GeSb₂Se₄, 2D sheet by DFT-PBEsol (remark: doubtful) => ionization potential 5.5 eV
reidite (ZrSiO4) (I41/a), (001) surface, 5.3 Å film by HSE06@PBE => ionization potential 8.7 eV
Si(110) slab, hydrogen-terminated film, 9.7 Å thick by DFT-PBEsol => ionization potential 4.7 eV
tetragonal ZrO₂(100) slab, film thickness 7.2 Å by DFT (LDA) => ionization potential 6.2 eV